Computed values

Compound  Space group  Theory  R(450 nm) [%]  R(550 nm) [%]  R(633 nm) [%]  R(650 nm) [%]
Ag2 Ga2 Mg1  C2/m, monoclinic  r²SCAN  74  77  76  76
Au7 Pd1  Fm-3m, cubic  r²SCAN  55  58  67  70
Au7 Mg1 Sr2  P-4m2, tetragonal  r²SCAN  44  54  62  62
Eu2 Ge3 Li1  Pnnm, orthorhombic  r²SCAN  40  40  39  39